Computed values

Task: estimate the GGA-PBEsol result for the (11-20) surface of α-NiS (space group P63/mmc) (5.1 Å film).
Answer: surface energy 0.66 J/m²

Task: estimate the GGA-PBE result for a neutral vacant Co site in NiCo3Si8 (space group Pm-3m, #221) (24-atom cell).
Answer: mean outward shift of the defect site's first shell of neighbours -0.035 Å and largest shift of a host atom 0.036 Å